DFT results

Crystal & Symmetry & System & Functional & Remark & Surface energy [J/m2] \\
\hline
hexagonal Lu-Ni-Al compound Lu3Ni8Al (10-11) & P63/mmc & spin polarisation off & r²SCAN & - & 1.97 \\
δ-AuSn (10-10) & P63/mmc & - & r²SCAN & - & 0.63 \\
orthorhombic Ca2Ga2O5 (calcium gallium oxide) & Ima2 & (110) facet & r²SCAN+rVV10 & - & 1.58 \\
orthorhombic YAl2N3 (yttrium aluminum nitride) & Cmc21 & (100) facet & r²SCAN & - & 1.71 \\
monoclinic Ba4ZnSn11O16 (barium zinc tin oxide) & Pm & (100) facet & r²SCAN & - & 0.35 \\
cubic Hf-Zn compound HfZn (310) & Pm-3m & - & r²SCAN & - & 2.16 \\
orthorhombic DyHf4O2N4 (010) & Cmcm & - & r²SCAN & - & 1.62 \\
tetragonal Zr-Fe-Al compound ZrFe4Al8 (100) & I4/mmm & - & r²SCAN & - & 1.76 \\
hexagonal ScPdGe (scandium palladium germanide) & P-62m & (10-11) facet & r²SCAN & - & 1.58 \\
hexagonal Zr5NiSb3 (zirconium nickel antimonide) & P63/mcm & (21-30) facet, spin polarisation off & r²SCAN & - & 1.35 \\
monoclinic Nb5C2 (niobium carbide) & C2/c & (31-1) facet & r²SCAN & - & 2.73 \\
cubic Th2Ir6B (thorium iridium boride) & Fm-3m & (110) facet & r²SCAN & - & 2.14 \\
triclinic NiZr4O3(PO4)(P2O7)3 (100) & P1 & - & r²SCAN & - & 0.79 \\
rhombohedral Ge5Te6 (01-18) & R-3m & - & r²SCAN+D4 & perhaps lowered by a distortion & 0.29 \\
monoclinic MnGe2Se4 (20-1) & C2/m & - & r²SCAN+rVV10 & - & 0.33 \\
orthorhombic Cs-Hg compound Cs3Hg4 (114) & Immm & - & r²SCAN+rVV10 & perhaps lowered by a distortion & 0.21 \\
orthorhombic Ru5Si3 (ruthenium silicide) & Pbam & (010) facet & GGA-PBEsol & - & 2.59 \\
Ag2CuSbSe4 & I-42m & (211) surface & r²SCAN+rVV10 & - & 0.42 \\
trigonal ZnB2C8N8 (zinc tetracyanoborate) & P-3m1 & (0001) facet & r²SCAN+rVV10 & - & 0.22 \\
W3Cr5 & Amm2 & (101) surface & r²SCAN & - & 3.25 \\
AuCu3-type PrSn3 (211) & - & - & LDA & - & 0.74 \\
ThTaGe2 & Pnma & (010) surface & r²SCAN+rVV10 & - & 1.48 \\
hexagonal Hf-Sn compound Hf5Sn3 (10-11) & P63/mcm & - & r²SCAN & - & 1.71 \\
triclinic Hf3SnO8 (hafnium tin oxide) & P1 & (111) facet & r²SCAN & - & 1.48 \\